Computed values

(101) face of α-cristobalite (SiO₂) bearing 4.9 single silanols (≡Si–OH) per square nanometre, reaction O-H* + LaCp3 → O-La(C5H5)2* + CpH (first ligand exchange), computational cell spanning 1.63 nm^2 by r2SCAN+rVV10 → computed HOMO–LUMO gap of the thin slab before reaction (including surface states) 6.71 eV, computed thin-slab Eg at the TS including surface states 3.34 eV, computed final-state band gap Eg of the thin slab (with surface states, without any gas-phase product) 3.94 eV
hydroxylated Al₂O₃(0001) of the α phase, with 15.3 bridging OH groups per nm², reaction O-H* + P(NMe2)3 → O-P(NMe2)2* + HNMe2 (first ligand exchange), computational cell spanning 1.37 nm^2 by HSE06-D3(BJ)//r2SCAN+rVV10 → computed HOMO–LUMO gap of the thin slab before reaction (including surface states) 5.65 eV, vacuum-referenced highest occupied level of the unreacted slab -6.32 eV, position of the initial slab's lowest empty electronic state relative to E_vac -0.67 eV, computed thin-slab Eg at the TS including surface states 3.78 eV, computed final-state band gap Eg of the thin slab (with surface states, without any gas-phase product) 4.62 eV, E_HOMO − E_vac of the slab after the reaction step with any gaseous product removed -5.41 eV
Ge(111) surface with each topmost Ge atom bonded to one H atom, etch step (*Ge)SiHCl2 + HF(g) → *GeH + SiHCl2F(g) (HF breaking the last Si-Ge back bond), lateral cell size: 1.25 nm² by HSE06-D3(BJ)//r2SCAN+rVV10 (remark: its k-points omit Γ, so the gap may be too wide) → computed HOMO–LUMO gap of the thin slab before the step, including surface states 1.82 eV, vacuum-aligned HOMO level of the starting slab -5.11 eV, lowest unoccupied orbital energy of the initial slab on the absolute vacuum scale -3.29 eV, computed Eg of the thin slab at the TS, surface states included 1.83 eV, computed electronic gap of the thin product slab (surface states included, no gas-phase products present) 1.82 eV, vacuum-referenced energy of the slab's highest occupied state after reaction and desorption of any volatile product -4.87 eV
Si(111) surface with each topmost Si atom bonded to one H atom, etch step (*Si)2SiBr2 → the surface without it + SiBr2(g) (SiBr2 leaving; once the site has reacted with 1 HBr), lateral cell size: 1.15 nm² by HSE06-D3(BJ)//r2SCAN+rVV10 (remark: its k-points omit Γ, so the gap may be too wide; the saddle may be that of another motion) → computed Eg of the thin slab at the TS, surface states included 1.05 eV